DFT results

Crystal; Symmetry; Case; Theory; Remark; Result
In-Ga-Zn oxide (amorphous, 1:1:4 metal atomic ratio); -; "O atom (neighbours Zn at 1.93 Å (which has 4 O), Zn at 1.98 Å (4 O), Zn at 1.99 Å (4 O), In at 2.39 Å (5 O); 2.51 Å from the defect) at interstitial H (charge -1; as H on metal; nearest metals In at 1.8 Å, In at 2.1 Å, Zn at 2.2 Å, Zn at 2.4 Å and Zn at 3.2 Å)"; HSE06 ΔSCF on r2SCAN geometries; "not checked against measurements; a learned potential made the glass; usually not the lowest form at this charge; without the cell's charged background, about 0.2 eV higher per unit of positive charge"; O 1s chemical shift in binding energy, referenced to the average of all O sites in the defect-free film -0.43 eV
bulk solid phase of AlF3; R-3c; etch reaction AlF3(s) + 3 Htfac(g) → Al(tfac)3(g) + 3 HF(g) (tfac = trifluoroacetylacetonate); r2SCAN+rVV10; -; energy change of the overall reaction per etched atom 2.07 eV
amorphous In-Ga-Zn oxide (In:Ga:Zn = 1:4:1); -; "O atom (neighbours Ga at 1.88 Å (which has 4 O), Ga at 1.93 Å (4 O), In at 2.31 Å (6 O); 2.22 Å from the defect) at an O vacancy (charge +2; the missing O was bonded to 1 Ga and 2 Zn; nearest metals Ga at 2.2 Å, Zn at 2.4 Å, Zn at 2.6 Å, Ga at 3.2 Å and Ga at 3.5 Å), 1 eV broadening, energy scale calibrated to ZnO's measured peak"; LAK with a full core hole on r2SCAN geometries; "such values missed their lab check; a learned potential made the glass; includes a lasting rearrangement of the glass"; "O K-edge onset energy (σ = 0.25 Mb) 531.49 eV; centroid energy of the O K-edge absorption spectrum between 528 and 548 eV 538.73 eV; photon energy of the 1st of 3 absorption maxima at the oxygen K edge 532.7 eV; energy of the 2nd of 3 peaks in the O K-edge XANES 536.4 eV; energy of the 3rd of 3 absorption maxima at the oxygen K edge 541.3 eV"
AlN(10-10) terminated by one F per surface Al atom and one H per surface N atom; -; recoil ejection of F from the surface, single trajectory, topmost F bonded to 1 surface Al atom and given 7.99 eV of kinetic energy along the outward normal, 0.93 nm² supercell, T = 0 K; r2SCAN molecular dynamics; -; "potential energy gain after 6.2 fs 1.57 eV; potential energy gain after 13.44 fs 3.45 eV; potential energy gain after 20.64 fs 4.71 eV; potential energy gain after 31.14 fs 5.88 eV; potential energy gain after 44.64 fs 6.59 eV; potential energy gain after 59.64 fs 6.86 eV"
CuLaP2Se6 (monolayer, CuInP2S6-type); -; uniform polarization reversal at fixed lattice, starting with the dipole pointing up, s is the path length over all atoms; r2SCAN+rVV10; not checked against measurements; "z of the mobile cation relative to the layer's middle at s = 0.27 Å 1.01 Å; z of the mobile cation relative to the layer's middle at s = 0.55 Å 0.78 Å; z of the mobile cation relative to the layer's middle at s = 0.86 Å 0.54 Å; z of the mobile cation relative to the layer's middle at s = 1.18 Å 0.32 Å; z of the mobile cation relative to the layer's middle at s = 1.46 Å 0.15 Å; z of the mobile cation relative to the layer's middle at s = 1.74 Å 0.00 Å"
substitutional C on an O site with added H near the amorphous HfO2/amorphous InGa3Zn2O8 interface; -; 6.8 Å into the a-InGa3Zn2O8 from interface 2; HSE06; "one site in one model; includes a wider rearrangement of the stack; not checked against measurements"; "binding energy of H relative to a free H atom (positive if bound), charge state +2 before and after binding 1.65 eV; binding energy of H relative to a free H atom (positive if bound), charge state +1 before and after binding 4.16 eV; binding energy of H relative to a free H atom (positive if bound), charge state 0 before and after binding 3.02 eV; binding energy of H relative to a free H atom (positive if bound), charge state -1 before and after binding 4.25 eV"
initially bare Au(111), after adsorbing 10.3 F per nm²; -; 0.87 nm² cell; r2SCAN+rVV10; "a rebuilt layer, which a real surface needn't reach; from a provisional projection"; "back-bond strength as mean ICOHP before modification, Au–Au bonds that stay intact at surface Au bonding to 1 added F -0.67 eV; final-state average ICOHP of the unbroken back bonds to Au of surface Au atoms having 1 added F neighbours -0.66 eV"
protonolysis reaction Ta(OH)2Br3(g) + H2O(g) → Ta(OH)3Br2(g) + HBr(g); -; -; ωB97M-V//ωB97X-D3(BJ); this method missed its lab check on transition metals' reaction enthalpies; "enthalpy of reaction at 298 K -6.0 kJ mol⁻¹; ΔG of reaction at 100 °C and 1 bar -9.3 kJ mol⁻¹; ΔG of reaction at 200 °C and 1 bar -10.7 kJ mol⁻¹; ΔG of reaction at 300 °C and 1 bar -12.2 kJ mol⁻¹; ΔG of reaction at 400 °C and 1 bar -13.8 kJ mol⁻¹"
gallium(III) phosphide; F-43m, cubic; Ni-on-Ga substitution at the P-core perfect 60° dislocation, Burgers vector 1/2⟨110⟩, line along ⟨110⟩, glide plane (111), core structure: glide set, with a 5/7 ring and a single period, one defect per 15.4 Å of line; r2SCAN; "this method missed its lab check in Si; includes the potential of a charged line, which depends on the cell"; "binding energy to the dislocation (positive = attractive) at a Fermi level 0.38 eV above the VBM 1.56 eV; binding energy to the dislocation (positive = attractive) at a Fermi level 1.11 eV above the VBM 0.67 eV"
F dopant at the O site of amorphous Ga-Zn-O with cation ratio Ga:Zn = 1:5; -; Fermi level at the conduction band edge, reference states ½F2 and ½O2, oxygen site with original nearest neighbors Ga (1.87 Å) and Zn (2.02, 2.03, 2.12 Å); HISS; "a learned potential made the glass; not checked against measurements; one site in one model; includes a lasting rearrangement of the glass"; energy required to form the defect in charge state +1 -0.57 eV
hafnon (hafnium orthosilicate); -; vacancy-yttrium pair (V_O–Y_Hf), charge 0, spin 1/2, about Cs symmetry, nucleus: Hf with 8 O at 2.09 to 2.27 Å, 3.64 Å from the atom with the most spin; DD-PBE0 on HSE06 geometries; this charge is never the stable one; site spin magnetisation (Voronoi-cell integration) 0.009 electrons
aqueous scission of the Si-Si bond in SiHF-Si by water, assisted by NH3, on the edge of a 10-atom silicon cage terminated with H, a cluster model of Si (100); -; 3 extra explicit H2O, [etchant] = 1 M, associative pathway; ωB97M-V/SMD//B3LYP-D4; this method missed its lab check; "ΔG‡ at 25 °C (maximum rise in G from the reactants or any prior minimum) 26.6 kJ mol⁻¹; base-10 logarithm of the per-bond Eyring rate in s⁻¹ at 25 °C and an etchant concentration of 1 mol L⁻¹ 8.1; common logarithm of the per-bond second-order rate constant k_2 in L mol⁻¹ s⁻¹ (Eyring theory, 25 °C, infinite dilution) 8.1"